Simulation summary

Q: What does optB88-vdW give for a neutral Pt-on-Fe antisite (next to 4 Co and 10 Fe) in Fe9Co2Pt [P4/mmm] (24-atom cell)?
A: The DOS within ~0.4 eV of EF is 0.784 states/eV per atom, the near-EF spin polarization is -42.76 %, the net μ_spin per cell is 53.46 μB and the max. atomic spin moment ms is 2.729 μB.

Q: What does LDA give for TiSi₄TaC₆ [#156]?
A: The DOS within ~0.4 eV of EF is 0.178 states/eV per atom.

Task: estimate the HSE06 result for an Y atom occupying a Hf lattice site (Y(Hf)) (next to 12 Fe, 3 Hf and 1 Ta) in Hf₂ZrTaFe₈ [#156] (25% Y doping).
Answer: DOS within ~0.4 eV of EF 0.336 states/eV per atom, near-EF spin polarization 30.36 %, net μ_spin per cell 33.02 μB and max. atomic spin moment ms 3.014 μB

Q: What does HISS give for Hf substituting for Zr (site 3 of 3) in Zr5Ru6Al [C2/m] (1 in 10)?
A: The DOS within ~0.4 eV of EF is 0.183 states/eV per atom.

Q: What does r²SCAN give for BaIrZnIn [#160]?
A: The DOS within ~0.4 eV of EF is 0.557 states/eV per atom.

Task: estimate the r²SCAN result for Mo3Ir [Pm-3n].
Answer: DOS within ~0.4 eV of EF 1.009 states/eV per atom

Task: estimate the r²SCAN result for ZnSnBi2 [I-42d].
Answer: DOS within ~0.4 eV of EF 0.105 states/eV per atom

Task: estimate the PBEsol result for the neutral Ni vacancy (V(Ni)) in Co₂Pt₃Ni [#147] (supercell of 36 atoms).
Answer: DOS within ~0.4 eV of EF 1.196 states/eV per atom, near-EF spin polarization -47.48 %, net μ_spin per cell 30.67 μB and max. atomic spin moment ms 1.958 μB

Q: What does r2SCAN+SOC give for a Pd atom occupying a Ge lattice site (Pd(Ge)) in Hf₂Ge [#140] (12.5% Pd doping)?
A: The DOS within ~0.4 eV of EF is 0.570 states/eV per atom.

Task: estimate the PBEsol result for a N atom occupying an O lattice site (N(O)) (next to 2 Ru) in RuWO₅ [#51] (1 out of 20) (remark: doubtful: the average over energy may be far from the value at the Fermi level itself, and can even change the other way).
Answer: DOS within ~0.4 eV of EF 0.240 states/eV per atom

Q: What does PBEsol give for a neutral Se interstitial in LaSnSe [I4/mmm] (30-atom cell)?
A: The DOS within ~0.4 eV of EF is 0.309 states/eV per atom.

Q: What does HSE06 give for an Al atom occupying a Fe lattice site (Al(Fe)) in Hf₃FeN [#63] (1 out of 6)?
A: The DOS within ~0.4 eV of EF is 0.376 states/eV per atom.

Q: What does EV93 give for the neutral Y vacancy (V(Y)) (14-fold site) in Mg₃Y₄Ir [#123] (supercell of 32 atoms)?
A: The DOS within ~0.4 eV of EF is 0.839 states/eV per atom.

Task: estimate the PBEsol+D3(BJ) result for Ca substituting for Sr (site 2 of 2) in Sr2CuSi [R3m] (1 in 26).
Answer: DOS within ~0.4 eV of EF 0.683 states/eV per atom

Task: estimate the PBEsol result for a N atom occupying a C lattice site (N(C)) (site 2 of 8) in Hf₃Ta₄NbC₈ [#8] (1 out of 24).
Answer: DOS within ~0.4 eV of EF 0.282 states/eV per atom

Q: What does HSE12 give for a Co atom occupying a Pt lattice site (Co(Pt)) in Mg₆PtIn₂ [#157] (1 out of 6)?
A: The DOS within ~0.4 eV of EF is 0.291 states/eV per atom.